First-principles data

[r2SCAN on r2SCAN+rVV10 geometries] OH-terminated amorphous InGaZnO4 (6.9 OH nm⁻²), N atom (in C4H13HfN2O; bonded to 2 C and Hf) of the adsorbed product of the step O-Hf(NMe2)3* + H2O → O-Hf(NMe2)2(OH)* + HNMe2 (earlier: Hf(NMe2)4 binds at O-H and loses NMe2 as HNMe2), adsorption density 0.86 nm⁻² (remark: one small patch, and a learned potential made the glass; the surface is metastable, as it has a lower form; the product may have lower forms): ground-state Bader charge of N = -1.29 e, Bader charge of N with the core hole (hole charge included) = -1.21 e, Bader electrons gained by the adsorbate upon core-hole creation (overestimates the charge transfer) = 0.19
[DFT-r2SCAN] amorphous Ga-Zn-O with Ga:Zn = 1:5, 17 O atoms (those within 4 Å of the defect) at an O vacancy holding two H (charge 0; as two H on metals; the missing O was bonded to 4 Zn; nearest metals Zn at 1.6 Å, Zn at 2.1 Å, Zn at 2.1 Å, Zn at 2.7 Å and Zn at 3.5 Å) (remark: not checked against measurements; a learned potential made the glass; includes a lasting rearrangement of the glass): mean initial-state chemical shift in O 1s binding energy with respect to the same sites in the defect-free host = 0.03 eV
[rev-vdW-DF2//r2SCAN+rVV10] α-cristobalite SiO2(101) with 4.9 single silanols per nm², reaction Mg-O-H* + Zr(NMe2)4 → Mg-O-Zr(NMe2)3* + HNMe2 (next cycle's ligand exchange; following O-H* + MgCp2 → O-Mg(C5H5)* + CpH and then O-Mg(C5H5)* + H2O → O-Mg(OH)* + CpH; the grafted Mg is bonded to two O and one OH of the surface), 1.63 nm² cell (remark: r2SCAN+rVV10 missed its lab check on barriers; a barrierless path may exist; a lower path may exist; the starting surface has a lower form): E_act (adsorbed reactants → TS) = 0.32 eV, relative energy of the TS (separated reactants = 0) = -1.46 eV, reverse barrier from the adsorbed products = 1.12 eV, overall activation energy (maximum energy increase from any state to any later state, including desorption) = 1.18 eV
[LAK on r2SCAN geometries] In-Ga-Zn oxide (amorphous, 2:1:3 metal atomic ratio), O atom (bonded to 1 In, 1 Ga and 1 Zn; 3.03 Å from the defect) at an O vacancy (charge +2; the missing O was bonded to 1 In, 1 Ga and 2 Zn; nearest metals Zn at 2.2 Å, Ga at 2.3 Å, Zn at 2.4 Å, In at 2.6 Å and Zn at 3.4 Å) (remark: such values missed their lab check; a learned potential made the glass): ¹⁷O NMR quadrupolar coupling parameter C_Q = 4.51 MHz
[DFT-PBEsol] hydroxylated m-HfO2(-111) (2.3 terminal OH and 2.3 μ-OH per nm²), band of the antisymmetric Hf-O stretch of O bonded to three Hf and Mo (mixed with the antisymmetric Mo-F stretch of F bonded to Hf and Mo; the lower in wavenumber of 2 such; one mode per cell) at the reacting site after the step O-H* + MoF6 → O-MoF5* + HF, in-plane cell area of 1.3 nm² (remark: other bonds also changed, which the equation doesn't show; the product may have lower forms): average interatomic distance in the bonds that stretch = 2.485 Å
[DFT-r2SCAN] InAlP2 (P-4m2), Be on In's site: QTAIM charge of the Be atom with the defect in the -1 charge state = 1.61 e
[PBEsol ΔSCF on r2SCAN+rVV10 geometries] W(110), with half a layer of O in threefold hollows (2×1), C atom (in C3H9Si; bonded to 3 H and Si; one of 3 alike) of the adsorbed product of the step SiMe3(NMe2) → SiMe3* + NMe2*, coverage 0.88 per nm² (remark: not checked against measurements; the product may have lower forms; the hole is probably overscreened in this small cell): core-level C 1s binding-energy shift (relative to C bonded to 3 H and Si in gaseous SiMe3(NMe2), after adding the adsorbate-free surface's work function) = -0.18 eV
[ωB97M-V/SMD//B3LYP-D4] the aqueous cleavage of the Ta-N bond of TaO(OH)2-NHTaO(OH)2 (a cluster model of the oxidised surface of a nitride of Ta) by HCl, 3 further explicit waters, etchant at 1 mol/L, its parts already together, a path on which the metal first binds the new group (remark: this method missed its lab check; the change with temperature is unreliable; the metal has fewer neighbors than in many solids, so may react far more easily than its film; the metal may hold too few waters; ωB97M-V's barriers on metals are below measured ones; forms with a further bridge, which can be much lower, were left out): ΔG‡ at 80 °C (maximum rise in G from the reactants or any prior minimum) = 46.0 kJ/mol, log10 of the per-bond transition state theory rate in s⁻¹ at 80 °C with 1 M preformed etchant complex = 6.1
[LAK on r2SCAN geometries] amorphous In-Ga-O with In:Ga = 2:1, O atom (bonded to 4 In; 3.25 Å from the defect) at an O vacancy (charge 0; the missing O was bonded to 3 In; nearest metals In at 1.7 Å, In at 2.0 Å, In at 2.2 Å, In at 3.2 Å and In at 3.3 Å) (remark: such values missed their lab check; a learned potential made the glass): ¹⁷O NMR quadrupolar coupling parameter C_Q = -2.04 MHz
[PBEsol on HSE06 geometries] α-alumina (R-3c), substitutional Li impurity at the Al site (Li_Al), charge -1, spin 1/2, about C1 symmetry, nucleus: O with 3 Al at 1.80 to 1.86 Å and 1 Li at 2.23 Å, 2.69 Å from the atom with the most spin: ¹⁷O Fermi contact term = -1.15 MHz, electron–nuclear dipolar coupling constant T for ¹⁷O (A∥ = A_iso + 2T) = -5.54 MHz, CQ(¹⁷O) = 3.49 MHz, Voronoi atomic spin population ρ = 0.033 electrons
[rev-vdW-DF2] CH2CHCHC(ads) on Co(0001): net Bader charge of the adsorbate = -0.77 e, adsorption-induced work function change at a coverage of one adsorbate per 0.85 nm² = -0.68 eV, largest harmonic frequency of the adsorbed species = 3034 1/cm
[r2SCAN on HSE06 geometries] MgO (Fm-3m), Na on Mg's site next to Na on Mg's site, charge -1, spin 1/2, about C2v symmetry, nucleus: Mg with 6 O at 2.03 to 2.12 Å, 2.05 Å from the atom with the most spin, mean of 2 alike (remark: HSE06, which gave the structure, may spread the hole too far): magnesium-25 quadrupole coupling constant eQV_zz/h = -3.60 MHz, Voronoi atomic spin population ρ = -0.002 electrons